At the GGA-PBEsol level, In5AlN3Sb3 (P3m1) shows a formation enthalpy of 0.11 eV per atom.